DFT results

When Co<sub>2</sub>PdSe<sub>4</sub> in C2/m is calculated with HISS, the computed VBM–CBM gap is 0.00 eV. We ran DFT-r2SCAN on the (010) surface of Ni<sub>3</sub>AgSn<sub>2</sub>Bi in Cm (film 6.3 angstroms in thickness) and found that its computed VBM–CBM gap is 0.00 eV.